Calculated properties

B1 magnesium oxide, gallium–vacancy complex (GaMg–VMg), charge +1, spin 1, about C2v symmetry, nucleus: Mg with 6 O at 2.04 to 2.15 Å, 2.15 Å from the atom with the most spin, mean of 4 alike; DFT-HSE06; C_Q(²⁵Mg): 3.53 MHz; quadrupolar asymmetry parameter η_Q: 0.48; atomic spin population (Voronoi partitioning): -0.005 electrons; integrated s spin density inside the atomic PAW sphere: -0.001 electrons; l = 1 component of the spin population in the atom's PAW sphere: -0.001 electrons; d-orbital spin population in the atom's PAW sphere: -0.001 electrons